First-principles data

KInRuH6 (No. 149) / r2SCAN meta-GGA (remark: without LO-TO splitting) / highest phonon wavenumber at q = 0 (without LO–TO splitting) 1956 cm^-1
Ra3SrTe4 (No. 65) / mBJ (remark: doubtful) / effective mass of electrons 0.45 m_e
Rb2K2SeS (No. 31), (010) biaxial strain, ε = +1% / CAM-B3LYP / calculated minimum direct band gap 5.679 eV
BaBe2PAs (No. 107) / r2SCAN meta-GGA / calculated minimum direct band gap 0.513 eV